We ran BEEF-vdW on RuNbCN (Amm2) and found that its V/N is 10.7 Å³/atom.

We ran r2SCAN-L on SnNiNb (P6_3/mmc, #194) and found that its theoretical VBM–CBM gap is 0.00 eV.

We ran WC on full-Heusler Co2MnSi ((110) plane strained biaxially by +3%) and found that its density of states N(E) averaged over approximately E_F ± 0.2 eV is 0.323 states/eV per atom, its Fermi velocity averaged over the Fermi surface is 4.891 10⁵ m/s, its spin polarization near the Fermi level is 98.95 % and its maximum local spin moment is 2.922 μB. As measured, unstrained Co2MnSi (L21, Fm-3m) has an ordered moment of 3.6 μB (for Mn).

When Sr2CN2ClBr (Cm) is calculated with OFR2 (remark: doubtful), the directional harmonic mean hole mass ⟨1/m_h*⟩⁻¹ is 1.835 mₑ.

We ran HISS+SOC on Cd2HgS2Se (R3m, #160) and found that its theoretical VBM–CBM gap is 1.21 eV.

When Ca2LaFeO6 (Fm-3m) is calculated with EV93 (remark: not the ground state), the maximum local spin moment is 2.494 μB.

When ZnBa2 (I4/mmm, #139) is calculated with TPSS, the V/N is 42.3 Å³/atom.

We ran r2SCAN on GaInS2Se (Cm, #8) and found that its directional harmonic mean hole mass ⟨1/m_h*⟩⁻¹ is 0.898 mₑ.

When CuCoMn3Zr (R3m, #160) is calculated with r2SCAN (remark: doubtful: it relaxed to a cell whose proportions differ from the given one's by over 8%), the E_f is 0.02 eV per atom.

We ran rVV10 on AuPS2 (Cm) and found that its E_f is -0.18 eV per atom.

When ScYSe2O6F2 (Pm, #6) is calculated with PBEsol, the directional harmonic mean hole mass ⟨1/m_h*⟩⁻¹ is 1.762 mₑ.

We ran r2SCAN+D3(BJ) on Mg2CdZnO4 (I-42m) (+0.8% biaxial strain in the (001) plane) and found that its static dielectric constant κ is 7.3.

When BiIrTi6 (Pm-3, #200) is calculated with r2SCAN-L (remark: doubtful: it includes the strain energy of another functional's geometry), the E_f is -0.32 eV per atom.

We ran HSE06+BSE on In4CaSrO8 (F-43m, #216) (constrained to the SrCaSc4O8 lattice) and found that its 589 nm refractive index with excitonic contributions included is 1.983.

We ran PBEsol on GaFe5 (Cmmm, #65) and found that its lowest zone-center optical phonon frequency (negative if imaginary) is 99.31 cm⁻¹.

When AlGa4P4As (Imm2, #44) is calculated with HSE06, the theoretical min. direct gap is 2.134 eV.